Simulation summary

Within r²SCAN on HSE06 geometries, the platinum-sodium pair (Pt_{Si}–Na_{i}) in diamond cubic silicon (Fd-3m) (charge 0, spin 1/2, about C1 symmetry, nucleus: Na with 9 Si at 2.51 to 2.83 Å and 1 Pt at 2.67 Å, part of the defect, 2.67 Å from the atom with the most spin) (remark: the ground state is unsure) is found to have a C_Q(²³Na) of -0.85 MHz and a spin-up minus spin-down electron count in the atom's Voronoi cell of 0.008 electrons.

The sodium-titanium pair (Na_{Mg}–Ti_{Mg}) in rock-salt magnesium oxide (charge -1, spin 1, about C2v symmetry, nucleus: Na with 6 O at 2.21 to 2.23 Å, part of the defect, 2.96 Å from the atom with the most spin) was studied in DD-PBE0 on HSE06 geometries, where its C_Q(²³Na) equals 0.39 MHz and its spin-up minus spin-down electron count in the atom's Voronoi cell equals 0.003 electrons.